With SevenNet-0 (machine-learned potential), we obtain for VCr2 [#12] (remark: doubtful: it relaxed to a cell whose proportions differ from the given one's by over 8%; without LO-TO splitting) an ω_max(Γ) of 299 cm⁻¹. Calculations on InGaN2 [#160] with PET-OMat-S (machine-learned potential) yield a heat of formation of -0.17 eV/atom. With DFT-PBEsol, we obtain for InSe [Pnnm] a volume per atom of 25.5 Å^3/atom. Calculations on Zr3S2Se4 [#146] (at 1.5 gigapascals) with r2SCAN+D3(BJ) yield a volume per atom of 23.6 Å^3/atom. Calculations on CaMgAl2 [Fm-3m] with DFT-PBEsol yield a longitudinal sound speed in the polycrystalline material of 5.572 km s⁻¹, a transverse acoustic velocity vT in polycrystalline form of 2.977 km s⁻¹ and a θD from elastic constants of 357.5 K. Calculations on LiClF2 [#12] with DFT-PBEsol yield a mean distance between the lithium site and the 6 closest atoms of 2.124 Å. Calculations on Al4AsP3 [#25] with DFT (r2SCAN) yield a theoretical minimum direct band gap of 1.802 eV. Calculations on GeSi2 [P-3m1] with WC yield a theoretical minimum direct band gap of 1.109 eV.